According to PBEsol ΔSCF on HSE06 geometries, an In atom (bonded to 3 O at 2.08 to 2.15 Å and 1 N at 2.17 Å; bonded to the added N; 6.0 Å into the amorphous InGa3Zn2O8 from the other interface) at N on O's site with added H (charge 0; 4.9 Å into the amorphous InGa3Zn2O8 from the interface) in a stack of amorphous HfO2 on amorphous InGa3Zn2O8 (remark: atoms' shifts narrowly missed their lab check; one small model of the interface; includes a wider rearrangement of the stack) has an In 3d BE shift (reference: mean peak position inside the amorphous InGa3Zn2O8, defect absent) of 0.04 eV, an initial-state component of the In 3d binding-energy shift, referenced to the average peak position inside the pristine a-InGa3Zn2O8 of 0.17 eV and a final-state term in ΔEB(In 3d), taking the interior mean of the defect-free amorphous InGa3Zn2O8 as zero of -0.13 eV.

According to r2SCAN ΔSCF, an In atom (neighbours O at 2.08, 2.10, 2.14, 2.17 and 2.21 Å; nearest metal Zn at 3.16 Å; 2.41 Å from the defect) at an O vacancy (charge +2; the missing O was bonded to 2 In and 1 Ga; nearest metals Ga at 2.2 Å, In at 2.3 Å, In at 2.4 Å, Zn at 3.0 Å and In at 3.0 Å) in amorphous indium gallium zinc oxide with an atomic ratio of In:Ga:Zn = 4:1:1 (remark: not checked against measurements; a learned potential made the glass; includes a lasting rearrangement of the glass; without the cell's charged background, about 0.2 eV higher per unit of positive charge) has a ΔEB(In 3d) with respect to the pristine-film In average of 0.30 eV.

At the LAK ΔSCF on r2SCAN geometries level, an In atom (with a share of the trapped electrons; neighbours O at 2.14, 2.15, 2.17 and 2.30 Å; nearest metal In at 3.00 Å; 1.72 Å from the defect) at an O vacancy (charge 0; the missing O was bonded to 4 In; nearest metals In at 1.7 Å, In at 2.0 Å, In at 2.5 Å, In at 2.9 Å and Zn at 3.7 Å) in amorphous indium gallium zinc oxide with an atomic ratio of In:Ga:Zn = 10:1:1 (remark: not checked against measurements; a learned potential made the glass) shows a ΔEB(In 3d) with respect to the pristine-film In average of -0.18 eV.

At the r2SCAN ΔSCF level, an In atom (neighbours O at 2.06, 2.09, 2.16, 2.17 and 2.31 Å; nearest metal Zn at 3.04 Å) in amorphous In-Zn oxide (In:Zn = 1:1) (defect-free, quenched sample 5) (remark: not checked against measurements; a learned potential made the glass) shows a ΔEB(In 3d) with respect to the pristine-film In average of -0.10 eV.

At the r2SCAN ΔSCF level, an In atom (with a share of the trapped electrons; neighbours O at 2.16, 2.17 and 2.57 Å; H at 1.74 Å; nearest metal In at 2.76 Å; 1.53 Å from the defect) at an O vacancy with one H 2.4 Å away (charge -1; as H on metal; the missing O was bonded to 2 In, 1 Ga and 1 Zn; the metals nearest to the vacant site are In at 1.5 Å, In at 1.8 Å, Zn at 2.6 Å, Ga at 2.9 Å and Zn at 3.7 Å) in amorphous In-Ga-Zn oxide (In:Ga:Zn = 5:1:3) (remark: not checked against measurements; a learned potential made the glass; it may ionize in a larger cell; metals trap two of the electrons, and in HSE06 such forms are almost never as stable as charge +1; without the cell's charged background, about 0.2 eV higher per unit of positive charge) shows a ΔEB(In 3d) with respect to the pristine-film In average of -0.58 eV.

At the HSE06 ΔSCF on r2SCAN geometries level, an In atom (with a share of the trapped electrons; neighbours O at 2.10, 2.18, 2.29, 2.35 and 2.39 Å; nearest metal In at 2.79 Å; 2.73 Å from the defect) at interstitial H (charge -1; as a hydroxyl; nearest metals Ga at 2.3 Å, Ga at 2.6 Å, In at 2.6 Å, Ga at 2.7 Å and In at 2.7 Å) in amorphous InGaO_x (In/Ga = 1/1) (remark: not checked against measurements; a learned potential made the glass; metals trap two of the electrons, and in HSE06 such forms are almost never as stable as charge +1; includes a lasting rearrangement of the glass; without the cell's charged background, about 0.2 eV higher per unit of positive charge) shows a ΔEB(In 3d) with respect to the pristine-film In average of -0.35 eV.

At the LAK ΔSCF on r2SCAN geometries level, an In atom (with a share of the trapped electrons; neighbours O at 2.16, 2.28 and 2.52 Å; nearest metal Ga at 3.02 Å; 2.48 Å from the defect) at interstitial H (charge -1; as a hydroxyl; nearest metals In at 2.5 Å, Zn at 2.6 Å, In at 2.7 Å, In at 2.7 Å and Zn at 2.8 Å) in amorphous indium gallium zinc oxide with an atomic ratio of In:Ga:Zn = 1:2:1 (remark: not checked against measurements; a learned potential made the glass; it may ionize in a larger cell; metals trap two of the electrons, and in HSE06 such forms are almost never as stable as charge +1; includes a lasting rearrangement of the glass; without the cell's charged background, about 0.2 eV higher per unit of positive charge) shows a ΔEB(In 3d) with respect to the pristine-film In average of -0.52 eV.

According to HSE06 ΔSCF on r2SCAN geometries, an In atom (with a share of the trapped electrons; neighbours O at 2.25, 2.30, 2.31, 2.34 and 2.44 Å; nearest metal In at 3.09 Å; 3.0 Å from the defect) at interstitial H (charge -1; as a hydroxyl; nearest metals Ga at 2.5 Å, In at 2.7 Å, In at 2.9 Å, In at 2.9 Å and In at 3.0 Å) in amorphous indium gallium zinc oxide with an atomic ratio of In:Ga:Zn = 3:2:1 (remark: not checked against measurements; a learned potential made the glass; it may ionize in a larger cell; metals trap two of the electrons, and in HSE06 such forms are almost never as stable as charge +1; includes a lasting rearrangement of the glass; without the cell's charged background, about 0.2 eV higher per unit of positive charge) has a ΔEB(In 3d) with respect to the pristine-film In average of -0.33 eV.

According to HSE06 ΔSCF, an In atom (bonded to 5 O at 2.01 to 2.15 Å; 3.8 Å from the defect's centre; 4.8 Å into the amorphous InGaZnO4 from the interface) at interstitial O (charge 0; 3.2 Å into the amorphous InGaZnO4 from the interface) in a stack of amorphous SiO2 film on amorphous InGaZnO4 (remark: atoms' shifts narrowly missed their lab check; one small model of the interface; includes a wider rearrangement of the stack) has an EB(In 3d, with defect) − EB(In 3d, same atom without defect) of -0.02 eV.

According to HSE06 ΔSCF on r2SCAN geometries, an In atom (with a share of the trapped electrons; neighbours O at 2.15, 2.21, 2.22 and 2.33 Å; nearest metal Ga at 2.58 Å; 1.54 Å from the defect) at an O vacancy with one H 3.6 Å away (charge -1; as H on metal; the missing O was bonded to 1 In and 2 Ga; the metals nearest to the vacant site are In at 1.5 Å, Ga at 1.7 Å, In at 2.5 Å, Ga at 3.0 Å and Ga at 3.3 Å) in amorphous InGaO_x (In/Ga = 1/2) (remark: not checked against measurements; a learned potential made the glass; metals trap two of the electrons, and in HSE06 such forms are almost never as stable as charge +1; without the cell's charged background, about 0.2 eV higher per unit of positive charge) has a ΔEB(In 3d) with respect to the pristine-film In average of -0.37 eV.

According to LAK ΔSCF on r2SCAN geometries, an In atom (neighbours O at 2.03, 2.15, 2.24, 2.35 and 2.53 Å; H at 1.88 Å; nearest metal Zn at 3.10 Å; 1.86 Å from the defect) at an O vacancy holding one H (charge +1; as H on metal; the missing O was bonded to 2 In and 1 Ga; nearest metals In at 1.9 Å, In at 2.1 Å, Ga at 2.8 Å, Zn at 3.3 Å and Ga at 3.4 Å) in amorphous indium gallium zinc oxide with an atomic ratio of In:Ga:Zn = 1:3:2 (remark: not checked against measurements; a learned potential made the glass; without the cell's charged background, about 0.2 eV higher per unit of positive charge) has a ΔEB(In 3d) with respect to the pristine-film In average of 0.33 eV.

At the LAK ΔSCF on r2SCAN geometries level, an In atom (with a share of the trapped electrons; neighbours O at 2.07, 2.16, 2.24 and 2.38 Å; nearest metal In at 2.90 Å; 3.94 Å from the defect) at interstitial H (charge -1; as a hydroxyl; nearest metals Zn at 2.3 Å, Zn at 2.4 Å, Zn at 2.5 Å, In at 2.9 Å and Zn at 2.9 Å) in amorphous In-Ga-Zn oxide (In:Ga:Zn = 5:1:6) (remark: not checked against measurements; a learned potential made the glass; it may ionize in a larger cell; metals trap two of the electrons, and in HSE06 such forms are almost never as stable as charge +1; includes a lasting rearrangement of the glass; without the cell's charged background, about 0.2 eV higher per unit of positive charge) shows a ΔEB(In 3d) with respect to the pristine-film In average of -0.79 eV.